According to r2SCAN+rVV10, Cd2PbAs2 in P-3m1 has a ρ of 7.74 g/cm3, a formation energy with respect to competing phases of -29 meV/atom, an energy of cohesion of 2.54 eV/atom and a total density of states (TDOS) at EF of 0.01 per eV per atom.

At the r²SCAN level, MnCoNi2Be2 in P4mm shows a ρ of 7.11 g/cm3, a formation energy with respect to competing phases of 68 meV/atom, an energy of cohesion of 4.45 eV/atom and a total density of states (TDOS) at EF of 0.31 per eV per atom.

According to r2SCAN+rVV10, CuWNO6 in P-1 has a ρ of 5.52 g/cm3, a formation energy with respect to competing phases of 72 meV/atom and an energy of cohesion of 5.07 eV/atom.

At the r²SCAN level, Sr5VSb4 in Cmc21 shows a ρ of 4.25 g/cm3, a formation energy with respect to competing phases of 170 meV/atom, an energy of cohesion of 3.34 eV/atom and a total density of states (TDOS) at EF of 0.05 per eV per atom.

At the r²SCAN level, NaSrBiSe3 in C2/m shows a ρ of 5.43 g/cm3, a formation energy with respect to competing phases of 15 meV/atom and an energy of cohesion of 3.47 eV/atom.

At the r2SCAN+rVV10 level, ordered Mg0.2Hg0.8Se in I-4m2 shows a ρ of 7.15 g/cm3, a formation energy with respect to competing phases of 31 meV/atom, an energy of cohesion of 2.30 eV/atom and a total density of states (TDOS) at EF of 0.00 per eV per atom.

According to r2SCAN+rVV10, NiHfS3 in P-31c has a ρ of 5.93 g/cm3, a formation energy with respect to competing phases of 64 meV/atom and an energy of cohesion of 5.39 eV/atom.

At the r²SCAN level, Sr2TaP2 in Pnma shows a ρ of 5.29 g/cm3, a formation energy with respect to competing phases of 88 meV/atom, an energy of cohesion of 4.72 eV/atom and a total density of states (TDOS) at EF of 0.13 per eV per atom.

According to GGA-PBEsol, TiCrAs in P-62m has a ρ of 7.11 g/cm3 and a total density of states (TDOS) at EF of 0.56 per eV per atom.

According to r²SCAN, BaIr2O5 in P-1 has a ρ of 9.47 g/cm3, a formation energy with respect to competing phases of 58 meV/atom, an energy of cohesion of 5.25 eV/atom and a total density of states (TDOS) at EF of 0.28 per eV per atom.

According to r2SCAN+rVV10, VBSeS3 in C2/m has a ρ of 3.72 g/cm3, a formation energy with respect to competing phases of 76 meV/atom, an energy of cohesion of 4.51 eV/atom and a total density of states (TDOS) at EF of 0.24 per eV per atom.

At the r²SCAN level, ordered ScIn0.5Ga0.5 in Fm-3m shows a ρ of 5.54 g/cm3, a formation energy with respect to competing phases of 86 meV/atom, an energy of cohesion of 3.86 eV/atom and a total density of states (TDOS) at EF of 0.49 per eV per atom.

According to rev-vdW-DF2, SnTaO2N in P-1 has a ρ of 6.87 g/cm3 and a formation energy with respect to competing phases of 100 meV/atom.

According to r2SCAN+U, Zn2Mn2Nb2O9 in P-3c1 has a ρ of 5.54 g/cm3 and a formation energy with respect to competing phases of 21 meV/atom.

According to HSE, Bi2Pa2NpHfO12 in C2/m has a ρ of 10.52 g/cm3 and a formation energy with respect to competing phases of 31 meV/atom.

At the r²SCAN level, LuSc3O6 in R-3 shows a ρ of 5.39 g/cm3, a formation energy with respect to competing phases of 81 meV/atom and an energy of cohesion of 7.12 eV/atom.

According to r2SCAN+rVV10, NaTlBr4 in P21/c has a ρ of 4.67 g/cm3, a formation energy with respect to competing phases of 16 meV/atom and an energy of cohesion of 2.54 eV/atom.

At the r²SCAN level, Li2IrTeSe5 in Cmmm shows a ρ of 5.94 g/cm3, a formation energy with respect to competing phases of 242 meV/atom, an energy of cohesion of 3.19 eV/atom and a total density of states (TDOS) at EF of 0.28 per eV per atom.

At the r²SCAN level, Ti4MoC2N3 in P63/mmc shows a ρ of 6.03 g/cm3, a formation energy with respect to competing phases of 21 meV/atom, an energy of cohesion of 6.80 eV/atom and a total density of states (TDOS) at EF of 0.47 per eV per atom.

At the r²SCAN level, Pa2ZnC2 in I4/mmm shows a ρ of 11.29 g/cm3, a formation energy with respect to competing phases of 76 meV/atom, an energy of cohesion of 6.28 eV/atom and a total density of states (TDOS) at EF of 0.54 per eV per atom.

At the r²SCAN level, AuIn2GaO5 in P63/mmc shows a ρ of 8.21 g/cm3, a formation energy with respect to competing phases of 11 meV/atom and an energy of cohesion of 4.42 eV/atom.

At the r²SCAN level, VMnC in Pmn21 shows a ρ of 6.11 g/cm3, a formation energy with respect to competing phases of 154 meV/atom, an energy of cohesion of 5.44 eV/atom and a total density of states (TDOS) at EF of 0.44 per eV per atom.

At the r²SCAN level, PdGa2O5 in P2/m shows a ρ of 6.17 g/cm3, a formation energy with respect to competing phases of 9 meV/atom and an energy of cohesion of 4.46 eV/atom.

According to r²SCAN, ScF3 in Pnna has a ρ of 2.61 g/cm3, a formation energy with respect to competing phases of 87 meV/atom and an energy of cohesion of 5.83 eV/atom. In experiments on ScF3 (Pm-3m), the cohesive energy is 5.86 eV per atom (heats of formation). In experiments on ScF3 (rhombohedral), the density is 2.5 g/cm³.